Simulation summary

clean cubic TaN(100) in a distorted geometry, surface Ta atom (bonded to 5 N, and to N of the adsorbate; 0.5 Å below the adsorbate-free surface's top heavy atom; one of 2 alike) beside intact adsorbed NH2, coverage 0.65 per nm² / r2SCAN ΔSCF on r2SCAN+rVV10 geometries (remark: its lab check passed, but had no case like this; the thin slab distorts; the surface is metastable, as it has a lower form; the slab is probably too thin, so it may be 0.4 eV off; its calibration, in a metal, may not carry over) / Ta 4f7/2 core-level binding energy relative to E_F (calibrated against one experimental peak) 23.78 eV